TlBi2Cl7 (P-1), neutral Cl vacancy (site 2 of 7), 40-atom cell | r2SCAN | total spin magnetic moment of the cell 1.003 Bohr magnetons | highest spin magnetic moment among all atomic sites 0.412 Bohr magnetons
CsCd₂BO₃Cl₂ (R32) | PBEsol+D3 | bulk modulus B0 25 GPa
ScSe₅ (Cmcm), 2D sheet, 2 layers | LDA (remark: doubtful) | workfunction 5.72 eV
hexalithium uranate(101̄1) surface (R3̄m), 15.5 Å film | r2SCAN | IP 4.96 eV
In₄GaP₂Sb₃ (P1), zinc replacing indium (ZnIn) (site 1 of 4), 1 in 16 | HSE06 (remark: doubtful: it includes the strain energy of another functional's geometry) | substitution energy 0.53 eV
K₂TlInO₄ (P2/m), neutral vacancy on the thallium sublattice (VTl), 32-atom cell | PBEsol | total spin magnetic moment of the cell 3 Bohr magnetons | highest spin magnetic moment among all atomic sites 0.326 Bohr magnetons
Pt₅In(010) surface (Cmmm), 11.9 Å film | r2SCAN+D3(BJ)+SOC | N(E) within ~0.2 eV of EF 0.918 states/eV per atom
zirconium(IV) pyrophosphate(001) surface (Pnnm), 10.9 Å film | SevenNet-0 (machine-learned potential) | surface energy σ 1.02 J m⁻²
perovskite strontium ferrate(IV), rhodium replacing strontium (RhSr), 1 in 7 | r2SCAN+rVV10 (remark: doubtful: it includes the strain energy of another functional's geometry) | substitution energy 7.63 eV
AlGaNb₂O₈ (Cm) | PBEsol (remark: doubtful) | hole effective mass (harmonic mean over directions) 2.679 mₑ
Zr₂AlSi₂ (P1̄), gallium replacing aluminum (GaAl), 1 in 6 | LDA | N(E) within ~0.4 eV of EF 0.444 states/eV per atom
Ba₂SH₂(112̄0) surface (P3̄m1), 8.9 Å film | LDA (remark: doubtful: it includes the strain energy of another functional's geometry) | surface energy σ 0.59 J m⁻²
Ir₃Fe₄ (I4/mmm) | PBEsol | N(E) within ~0.4 eV of EF 1.111 states/eV per atom | spin polarization near the Fermi level -6.22 % | highest spin magnetic moment among all atomic sites 2.448 Bohr magnetons
silicon(IV) oxide (P6₃22), sodium replacing silicon (NaSi), 1 in 12 | PBEsol | total spin magnetic moment of the cell 3 Bohr magnetons | highest spin magnetic moment among all atomic sites 0.503 Bohr magnetons
Ba₂Mn₂CoNiP₄ (C222) | MACE-MPA-0 (machine-learned potential) | bulk modulus B0 75 GPa
La₅CoSn (P4/mmm), rhodium replacing cobalt (RhCo), 1 in 4 | r2SCAN | N(E) within ~0.4 eV of EF 1.118 states/eV per atom
PdCuAl₂(110) surface (Fm3̄m), 12.7 Å film | r2SCAN+SOC (remark: doubtful: it includes the strain energy of another functional's geometry) | surface energy σ 1.23 J m⁻²
HfZrCSb (P-3m1) | HSE06 | calculated E_gap 0.00 eV
V₄Pd (Fmmm) | HSE06 | calculated E_gap 0.00 eV
C40 chromium disilicide (P6₂22), chlorine replacing silicon (ClSi), 1 in 18 | r2SCAN | total spin magnetic moment of the cell 0.998 Bohr magnetons | highest spin magnetic moment among all atomic sites 0.988 Bohr magnetons
Ni₅PdFe₂ (I4/mmm) | HSE06 | calculated E_gap 0.00 eV
La₂AgGa₂ (C2/m), neutral antisite gallium on the silver sublattice (GaAg), 30-atom cell | HSE06 | N(E) within ~0.4 eV of EF 0.571 states/eV per atom
HfZrTi₂Se₈ (C2/m) | MS-PBEl (remark: doubtful: the gap is so narrow that the bands may be crossed or inverted) | calculated direct band gap 0.027 eV
CaY₂AlO (P4/mmm), neutral vacancy on the oxygen sublattice (VO), 30-atom cell, from the pure elements | r2SCAN | defect formation enthalpy ΔHf 7.34 eV